Calculated properties

ωB97M-V//r2SCAN+rVV10 run on non-crystalline SiO2 with 4.1 surface OH groups per square nanometer, reaction [C5H9O2]* + Ru(EtCp)2 → EtCp* + [C5H9O2]Ru(EtCp) (Ru(EtCp)2 = bis(ethylcyclopentadienyl)ruthenium) at a full inhibitor layer of pivalic acid (bound by tBuCOOH + OH* → C5H9O2* + H2O; 2.8 per nm²), less one molecule per cell,, 1.45 nm² cell (remark: not checked against measurements; from a constrained structure, not a true saddle; one patch of a glass that a learned potential made; the slab has a lower form) finished: energy of the transition state with respect to the separated reactants = 4.11 eV, transition-state energy relative to the adsorbed state = 5.19 eV
r2SCAN+rVV10 run on Ru (0001), bare, reaction HfCp(NMe2)3 → C11H22HfN3* + H* (by C-H scission; HfCp(NMe2)3 = (cyclopentadienyl)tris(dimethylamido)hafnium) at a full inhibitor layer of ethanol (bound by EtOH → C2H5O* + ½ H2; 5.7 per nm²), less one molecule per cell,, 1.57 nm² cell (remark: not checked against measurements; an unconfirmed saddle; the inhibitors move aside, over an unknown barrier) finished: energy of the transition state with respect to the separated reactants = 0.22 eV, transition-state energy relative to the adsorbed state = 0.92 eV, transition-state destabilization by the inhibitor (positive if raised), inhibited minus uninhibited surface at their respective best sites = 3.27 eV